Calculated properties

r2SCAN predicts that Ti3AlC (Pm-3m) (-2.25% biaxial strain in the (001) plane, other dimensions held) has a density of states N(E) averaged over approximately E$_F$ ± 0.2 eV of 0.544 states/eV per atom, a free-carrier plasma energy averaged over all directions of 3.280 eV, a bare in-plane plasma frequency ω$_p$,ab of 3.164 eV, a c-axis unscreened plasma energy of 3.501 eV, a product of resistivity and electron mean free path, averaged over directions of 15.61 10⁻¹⁶ Ω m² and a ρλ figure of merit for basal-plane transport of 16.66 10⁻¹⁶ Ω m². r2SCAN predicts that YPtAs (No. 216) has a ΔE$_f$ of -1.3 eV atom⁻¹.